First-principles data

When the monoclinic CaMg₂Zn₁₂GeF₃₂(111) surface (space group C2) is calculated with r2SCAN+rVV10, the surface energy is 0.7 J/m². When the (0001) surface of alpha-Al2O3 (space group R-3c) is calculated with r2SCAN, the surface energy is 1.9 J/m². Experimentally, Al2O3 (R-3c) has a mean surface energy of 1 J/m² (from equilibrium with liquid nickel, sessile drop). When the hexagonal Lu₃CuGeS₇(101̄2) surface (space group P6₃) is calculated with r2SCAN, the surface energy is 0.8 J/m². When the monoclinic LaCuAl₃(001) surface (space group C2/m) is calculated with r2SCAN, the surface energy is 0.5 J/m². When the cubic Ag(100) surface (space group Fm3̄m) is calculated with r2SCAN, the surface energy is 1.0 J/m². Measurements on Ag (Fm-3m) find a mean surface energy of 1.14 J/m². We ran r2SCAN on the tetragonal Ti₂ReGa₅(100) surface (space group P4/mmm) (another termination) and found that its surface energy is 1.3 J/m². When the hexagonal ReOs₃Ir₃(123̄0) surface (space group P6₃/m) is calculated with r2SCAN, the surface energy is 3.4 J/m². When the trigonal MgZnS₂(101̄2) surface (space group P3m1) is calculated with r2SCAN, the surface energy is 0.4 J/m². When the orthorhombic HfTa₂Co₂CuInSn₂(131) surface (space group Amm2) is calculated with r2SCAN, the surface energy is 1.1 J/m². When the orthorhombic Ba₂Sr₃NiCu₄(041) surface (space group Cmcm) is calculated with r2SCAN, the surface energy is 0.4 J/m². When the orthorhombic YAlGeO₅(130) surface (space group Pbam) is calculated with r2SCAN, the surface energy is 1.6 J/m². We ran r2SCAN+rVV10 on the tetragonal Li₂CdSe₂(101) surface (space group P4₂/nmc) and found that its surface energy is 0.5 J/m². When the tetragonal Ni₃CuZn₄(103) surface (space group P4/mmm) (spin polarization neglected) is calculated with r2SCAN, the surface energy is 1.6 J/m². When the tetragonal BaY₂Te₄(112) surface (space group I4̄2d) is calculated with r2SCAN+rVV10, the surface energy is 0.6 J/m². When the tetragonal ScNi₃(211) surface (space group P4̄m2) is calculated with r2SCAN, the surface energy is 2.1 J/m². When the monoclinic LuY₉Co₈Al₆(101) surface (space group Pm) is calculated with r2SCAN, the surface energy is 1.2 J/m². We ran r2SCAN on the tetragonal NaTaPd₆(201) surface (space group P4/mmm) and found that its surface energy is 1.5 J/m². We ran r2SCAN on the (102) surface of IrGe2 (space group P2/m) and found that its surface energy is 1.1 J/m². We ran r2SCAN+rVV10 on the orthorhombic Ba₂PdHO₂(112) surface (space group Immm) and found that its surface energy is 0.8 J/m². We ran r2SCAN on the cubic PtCu(111) surface (space group Fd3̄m) and found that its surface energy is 1.6 J/m². We ran PBEsol on the rhombohedral Sc₁₅VReRu₈Pt₇(0001) surface (space group R3m) and found that its surface energy is 2.1 J/m². When the monoclinic SnTa₂O₆(100) surface (space group C2) is calculated with r2SCAN, the surface energy is 0.6 J/m². We ran r2SCAN on the orthorhombic CaCoAlO₄(101) surface (space group Pnma) (spin polarization neglected) and found that its surface energy is 1.7 J/m². We ran r2SCAN on the triclinic Ca₂₃HgSb₈(BO₃)₈(101) surface (space group P1) and found that its surface energy is 0.9 J/m². We ran r2SCAN on the tetragonal Nb₂OsB₂(212) surface (space group P4/mnc) and found that its surface energy is 2.9 J/m². We ran r2SCAN on the monoclinic Hf₃TiWC₄(203̄) surface (space group Cm) and found that its surface energy is 1.9 J/m². We ran r2SCAN+rVV10 on the (001) surface of AgInSnSe2S2 (space group Imma) and found that its surface energy is 0.5 J/m². When the monoclinic Fe₂O(NO₃)₄(110) surface (space group C2/c) is calculated with r2SCAN+U+rVV10, the surface energy is 0.2 J/m². We ran r2SCAN on the hexagonal KHf₂N₃(0001) surface (space group P6₃/mmc) and found that its surface energy is 0.8 J/m². We ran r2SCAN on the rhombohedral W₂Se₃S(112̄0) surface (space group R3m) and found that its surface energy is 1.2 J/m². When the orthorhombic Sc₄GeS₂(023) surface (space group Cmcm) is calculated with r2SCAN, the surface energy is 1.1 J/m². We ran r2SCAN on the tetragonal Sr₆AlZr₂Ge₂TaO₁₈(110) surface (space group I4/m) and found that its surface energy is 1.3 J/m².